First-principles data

Calculations on Rb2LiScCl6 in Fm-3m with the RPA on formation and cohesion (on PBEsol's orbitals) yield a formation energy in the random phase approximation of -2.31 eV per atom and a RPA atomization energy per atom of 3.60 eV per atom.